crystal  space group  case  functional  remark  result
tetragonal MgHf4N5 (001) surface  I4/m  8.9 Å film  DFT-HSE06  -  calculated band gap 0.00 eV
orthorhombic Mg2PtPd3 (010) surface  Cmmm  12.1 Å film  optPBE-vdW  -  vacuum work function 4.61 eV
hexagonal Ta2CrB6  P6/mmm  -  DFT-PBEsol  -  mean density of states in a window of roughly ±0.4 eV centred on E_F 0.384 states/eV per atom; near-E_F spin polarization 29.97 %; largest local magnetic moment (spin contribution) 1.771 Bohr magnetons
rhombohedral YHfN2 (11-20) surface  R-3m  9.8 Å film  optB88-vdW  doubtful  mean density of states in a window of roughly ±0.2 eV centred on E_F 0.442 states/eV per atom
W3Ga  Pm-3n  Al substituting for Ga, 1 in 8  DFT-r2SCAN  -  substitution energy -0.56 eV
hexagonal ScNi6P4  P-6m2  neutral H in an interstitial position (H_i), 33-atom cell, from the pure elements  DFT-r2SCAN  doubtful: it includes the strain energy of another functional's geometry  defect formation energy 1.36 eV
monoclinic Al6P5Sb  C2  neutral P on the Al site (P_Al) (site 2 of 3), 36-atom cell  DFT-r2SCAN  -  calculated largest energy gap near the Fermi level 0.957 eV; calculated E_LUMO − E_HOMO 0.315 eV
orthorhombic NpSi (001) surface  Cmcm  13.6 Å film  DFT-r2SCAN  -  avg. NN distance r_NN 2.365 angstrom; geometric slab thickness excluding atomic radii 12.43 angstrom; minimum interatomic distance 2.290 angstrom